Simulation summary

Crystal & System & Theory & Remark & E$_{seg}$,min (from a substitutional site in bulk NiSi$_{2}$, negative if bound) [eV] \\
\hline
substitutional Al on the Ni site at the coincidence-site-lattice interface between Si-terminated NiSi$_{2}$(111) and Ti-terminated TiN(111) & one solute atom per 0.88 nm², matched at 7:12 surface cells, rotated by 10.9°, TiN strained by -2.8% and -2.8% & RPBE & not checked against measurements; an idealized interface, with no sites tried inside the TiN & -0.95 \\